tetragonal lanthanum gold silicide LaAu6Si2 (P4/mmm), neutral Si monovacancy (V(Si)), 36-atom cell, from the pure elements; DFT-r2SCAN (remark: doubtful); formation energy 1.00 eV
Ta3Nb2C2N3 (P3m1), Hf substituting for Ta (site 1 of 3), 1 in 12; DFT-r2SCAN; mean density of states in a window of roughly ±0.4 eV centred on EF 0.448 states/eV per atom